Computed values

We ran SCAN on a substitutional gallium impurity at the cadmium site (Ga_Cd) (next to 6 Se) in monoclinic ordered SnCdS₀.₅Se₁.₅ [Pm] (Ga doping level: 12.5%) and found that its DOS near E_F (about ±0.4 eV) is 0.145 states/eV per atom. When a neutral zirconium-site vacancy (V_Zr) in monoclinic ordered Hf₀.₅Zr₀.₅SeTe [P2/m] (24-atom simulation cell) is calculated with PBE+D3(BJ), the DOS near E_F (about ±0.4 eV) is 0.374 states/eV per atom. When a substitutional copper impurity at the nickel site (Cu_Ni) in CrB-type nickel monoboride (1 of 12 replaced) is calculated with GGA-PBEsol, the DOS near E_F (about ±0.4 eV) is 0.323 states/eV per atom. We ran r²SCAN on Hg substituting for Al (next to 6 Al and 6 Nb) in Ti3Nb3Al2C4 [P3m1] (25% Hg) and found that its DOS near E_F (about ±0.4 eV) is 0.355 states/eV per atom. We ran revTPSS on rhombohedral F₆LiPt [R3̄] (remark: doubtful) and found that its DOS near E_F (about ±0.4 eV) is 0.608 states/eV per atom. When monoclinic Ge₂NiPt₃Si₂ [Pm] is calculated with optB88-vdW, the DOS near E_F (about ±0.4 eV) is 0.306 states/eV per atom and the formation energy referenced to the P21/m phases of Ni₂GeSi and Pt₂GeSi is -10.46 meV atom⁻¹. We ran DFT-LDA on La7Sc [P-6m2] and found that its DOS near E_F (about ±0.4 eV) is 1.827 states/eV per atom. When a neutral phosphorus-site vacancy (V_P) (next to 4 Ti and 2 Zr) in a sheet of ordered Zr₀.₅Ti₁.₅Te₂P (20-atom simulation cell) is calculated with GGA-PBEsol, the DOS near E_F (about ±0.4 eV) is 0.538 states/eV per atom. When neutral interstitial oxygen (Oᵢ) in hexagonal Hg₂La [P6/mmm] (36-atom supercell at -1% (0001) epitaxial strain) is calculated with GGA-PBEsol, the DOS near E_F (about ±0.4 eV) is 0.665 states/eV per atom. We ran r²SCAN on Si substituting for C in CrMoCN [P-6m2] (1 in 8) and found that its DOS near E_F (about ±0.4 eV) is 0.426 states/eV per atom. When hexagonal Au₅Rb [P6/mmm] is calculated with AM05 (remark: doubtful), the DOS near E_F (about ±0.4 eV) is 0.230 states/eV per atom. We ran GGA-PBEsol on Cl substituting for B (site 1 of 2) in NbMoB4 [Pmmm] (1 in 16) and found that its DOS near E_F (about ±0.4 eV) is 0.388 states/eV per atom. When orthorhombic O₄TiV [Cmmm] is calculated with GGA-PBEsol, the DOS near E_F (about ±0.4 eV) is 0.436 states/eV per atom, the spin polarization around the Fermi energy is 90.10 % and the maximum site-projected spin moment is 0.923 μB. When tetragonal CHf₂N [P4/mmm] is calculated with r²SCAN+rVV10, the DOS near E_F (about ±0.4 eV) is 0.210 states/eV per atom. When monoclinic ordered Ga₂S₁.₅Te₁.₅ [Cm] is calculated with PBE+D3(BJ), the DOS near E_F (about ±0.4 eV) is 0.265 states/eV per atom. We ran PBE+D3(BJ) on a substitutional antimony impurity at the selenium site (Sb_Se) (site 2 of 3) in trigonal NbSe₃TeW [P3m1] (1 of 12 replaced) (remark: doubtful: the average over energy may be far from the value at the Fermi level itself, and can even change the other way) and found that its DOS near E_F (about ±0.4 eV) is 0.460 states/eV per atom. We ran DFT-LDA on a substitutional carbon impurity at the nitrogen site (C_N) (site 1 of 4) in trigonal CrMoN₂ [P3m1] (C doping level: 25%) (remark: doubtful) and found that its DOS near E_F (about ±0.4 eV) is 0.494 states/eV per atom. When a substitutional carbon impurity at the nitrogen site (C_N) (site 4 of 4) in trigonal ordered W₀.₅Mo₀.₅N [P3m1] (1 of 16 replaced) is calculated with GGA-PBE, the DOS near E_F (about ±0.4 eV) is 0.428 states/eV per atom. We ran GGA-PBEsol on tetragonal BaCuO₆SrW [I4̄] (remark: doubtful: the average over energy may be far from the value at the Fermi level itself, and can even change the other way) and found that its DOS near E_F (about ±0.4 eV) is 0.158 states/eV per atom and its spin polarization around the Fermi energy is -10.78 %. When a neutral nickel-site vacancy (V_Ni) in cubic AlCu₂Ni [F4̄3m] (32-atom simulation cell) is calculated with r²SCAN, the DOS near E_F (about ±0.4 eV) is 0.371 states/eV per atom. When Ni substituting for Pd in CsCl-type LiPd [Pm-3m] (1 in 16) is calculated with LDA (VWN), the DOS near E_F (about ±0.4 eV) is 0.392 states/eV per atom. When a neutral molybdenum-site vacancy (V_Mo) (site 1 of 2) in hexagonal ordered W₀.₂₅Mo₀.₇₅N [P6̄m2] (32-atom simulation cell) is calculated with RPBE, the DOS near E_F (about ±0.4 eV) is 0.397 states/eV per atom. When a substitutional zinc impurity at the lithium site (Zn_Li) in α-BiLi (Zn doping level: 12.5%) is calculated with GGA-PBEsol (remark: doubtful: differences from other cells or methods may come from unequal k-meshes, smearings or other settings), the DOS near E_F (about ±0.4 eV) is 0.354 states/eV per atom. We ran r²SCAN on a neutral In-on-Cu antisite in AgCuIn4 [I422] (24-atom cell) (remark: doubtful) and found that its DOS near E_F (about ±0.4 eV) is 0.360 states/eV per atom. When a substitutional phosphorus impurity at the carbon site (P_C) in tetragonal CGeSi₂ [P4̄m2] (1 of 8 replaced) is calculated with GFN1-xTB (tight binding), the DOS near E_F (about ±0.4 eV) is 0.078 states/eV per atom. When a neutral Zr-on-Ti antisite in ZrTiSe3Te [Pm] (24-atom cell) is calculated with PBE+D3(BJ), the DOS near E_F (about ±0.4 eV) is 0.324 states/eV per atom. When rhombohedral Hf₂CH [R3̄m] is calculated with GGA-PBEsol, the DOS near E_F (about ±0.4 eV) is 0.451 states/eV per atom. We ran GGA-PBEsol on a substitutional gallium impurity at the silicon site (Ga_Si) (next to 2 C) in orthorhombic CGe₂Si₃ [Imm2] ((001) biaxial strain ε_∥ = +1.6% (ordered-cell indexing), 16.7% Ga) and found that its DOS near E_F (about ±0.4 eV) is 0.197 states/eV per atom. When tetragonal Co₃Ru₃TaTi [P4mm] is calculated with GGA-PBEsol, the DOS near E_F (about ±0.4 eV) is 1.201 states/eV per atom. We ran r²SCAN+SOC on Cd substituting for In (3-fold site) in In2NAs [R3m] (under -2% of biaxial strain in the (0001) plane (on the ordered crystal's own axes), 25% Cd) and found that its DOS near E_F (about ±0.4 eV) is 0.252 states/eV per atom. When a neutral rhenium-site vacancy (V_Re) in cubic rhenium trioxide (32-atom simulation cell) is calculated with r²SCAN (remark: doubtful), the DOS near E_F (about ±0.4 eV) is 0.268 states/eV per atom. We ran LAK on a neutral Sr interstitial in SrPd2Ge2 [I4/mmm] (25-atom cell) and found that its DOS near E_F (about ±0.4 eV) is 0.389 states/eV per atom.